DFT results

## aminated monoclinic HfO2(001), with 3.8 bridging NH2 and 3.8 bridging OH per nm², reaction N-H* + HfCl4 → N-HfCl3* + HCl (first ligand exchange), surface cell area 1.06 nm²
transition-state theory on ωB97M-V//r2SCAN+rVV10 results
remark: r2SCAN+rVV10 missed its lab check on barriers; other bonds change too; the products lie above the transition state
log10(k/s⁻¹) from the adsorbed state at 100 °C: -11.9
log10(k/s⁻¹) from the adsorbed state at 200 °C: -6.7
log10(k/s⁻¹) from the adsorbed state at 300 °C: -3.3
log10(k/s⁻¹) from the adsorbed state at 400 °C: -0.9

## C substituting for one Si atom at a depth of 0.6 Å in Co/Si-terminated CoSi(100), C moves off-site on relaxation
rev-vdW-DF2 results
remark: this method missed its lab check on pure metals; the clean slab may be magnetic
ΔE<sub>f</sub>(C_Si) vs. CH<sub>4</sub>(g) − 2 H<sub>2</sub>(g) and solid Si: 3.97 eV

## Si-Si bond cleavage in Si(SiH<sub>3</sub>)<sub>2</sub>(OH)-SiH<sub>3</sub> (a cluster model of silicon) by HCl in aqueous solution, explicit solvation by 3 extra waters, 1 molar etchant in preassociated form, direct channel, not via an adduct
ωB97M-V/SMD//B3LYP-D4 results
remark: this method missed its lab check
ΔG of the reactant complex vs. separated reactants (25 °C): 14.1 kJ mol⁻¹
Gibbs energy of activation Δ‡G at 25 °C referenced to the separated reactants (Si–Cl bond making, Si–Si bond breaking, 2 hydrogen transfers): 120.3 kJ mol⁻¹
product-complex free energy at 25 °C, referenced to the free reactants: -56.7 kJ mol⁻¹

## neutral hydrolysis of the Hf–N bond of Hf(OH)<sub>3</sub>-NH<sub>2</sub> (a model cluster for the oxidized hafnium nitride surface) in water, hydrolytic cleavage in neat water with 3 additional explicit waters
PBE0-D3(BJ)/SMD//B3LYP-D4 results
remark: this method missed its lab check; the change with temperature is unreliable; the metal has fewer neighbors than in many solids, so may react far more easily than its film; the metal may hold too few waters; ωB97M-V's barriers on metals are below measured ones
decadic logarithm of the Eyring–Polanyi rate per bond in s⁻¹ at 80 °C in neat water: 5.4
decadic logarithm of the Eyring–Polanyi rate per bond in s⁻¹ at 160 °C in neat water: 6.7